Ca4Pt3Au (Pmm2) by DFT (r2SCAN) → ε′(633 nm) 4.2, optical dielectric constant (imaginary part, 633 nm) 17